Calculated properties

BaBPO5 (P3121) | r²SCAN | O 2p PDOS per atom integrated over occupied states 5.1 | oxygen 2p band centre (filled states only, valence band top at zero) -3.08 eV